Calculated properties

| crystal | case | theory | remark | ¹⁷O quadrupole coupling constant (C_Q) [MHz] | electric field gradient asymmetry parameter |
|---|---|---|---|---|---|
| non-crystalline In–Ga–Zn oxide with [In]:[Ga]:[Zn] = 1:2:1 | O atom (bonded to 1 In, 1 Ga and 1 Zn; 3.09 Å from the defect) at an O vacancy (charge 0; the missing O was bonded to 1 In, 2 Ga and 1 Zn; nearest metals Ga at 1.6 Å, In at 1.7 Å, Ga at 2.1 Å, Zn at 2.5 Å and Zn at 3.6 Å) | r²SCAN | such values missed their lab check; a learned potential made the glass | 4.45 | 0.71 |
| amorphous In-Ga-Zn oxide (In:Ga:Zn = 1:3:2) | O atom (bonded to 1 In and 3 Zn; 2.99 Å from the defect) at an O vacancy holding one H (charge -1; as H on metal; the missing O was bonded to 2 In and 1 Ga; nearest metals Ga at 1.8 Å, In at 1.8 Å, In at 2.0 Å, Ga at 3.2 Å and Ga at 3.2 Å) | r²SCAN | such values missed their lab check; a learned potential made the glass; it may ionize in a larger cell; metals trap two of the electrons, and in HSE06 such forms are almost never as stable as charge +1 | -2.55 | 0.22 |